We ran DFT (r2SCAN) on TiW in Pmmn and found that its elastic constant (C11) is 279 GPa, its elastic constant (C12) is 148 GPa, its elastic constant (C13) is 140 GPa, its elastic constant (C22) is 308 GPa, its elastic constant (C23) is 135 GPa and its elastic constant (C33) is 307 GPa. We ran DFT (r2SCAN) on La2Ni3 in Immm and found that its elastic constant (C44) is -3.8 GPa, its elastic constant (C55) is 5.6 GPa and its elastic constant (C66) is 47.5 GPa. We ran DFT (r2SCAN) on Ca8 Ni1 Zn2 in No. 12 and found that its elastic constant (C11) is 24.2 GPa, its elastic constant (C12) is 20.0 GPa, its elastic constant (C13) is 19.6 GPa, its elastic constant (C22) is 34.1 GPa, its elastic constant (C23) is 15.5 GPa and its elastic constant (C33) is 27.6 GPa. We ran DFT (r2SCAN) on Cr2 O8 Zr1 in No. 31 and found that its elastic constant (C44) is 52.1 GPa, its elastic constant (C55) is 19.8 GPa and its elastic constant (C66) is 8.2 GPa. We ran r2SCAN+U on marokite (CaMn2O4) and found that its elastic constant (C11) is 198 GPa, its elastic constant (C12) is 56.9 GPa, its elastic constant (C13) is 62.9 GPa, its elastic constant (C22) is 220 GPa, its elastic constant (C23) is 104 GPa and its elastic constant (C33) is 313 GPa. When Ga3 Y2 in No. 63 is calculated with DFT (r2SCAN), the elastic constant (C44) is 58.5 GPa, the elastic constant (C55) is 65.4 GPa and the elastic constant (C66) is 47.1 GPa. We ran DFT (r2SCAN) on LaCu4In in F-43m and found that its elastic constant (C11) is 142 GPa, its elastic constant (C12) is 79.8 GPa and its elastic constant (C44) is 47.8 GPa. When Co1 O3 V1 in No. 2 is calculated with r2SCAN+U, the elastic constant (C24) is 11.6 GPa, the elastic constant (C25) is 5.4 GPa, the elastic constant (C26) is 1.1 GPa, the elastic constant (C34) is 8.6 GPa, the elastic constant (C35) is 9.2 GPa and the elastic constant (C36) is -2.0 GPa.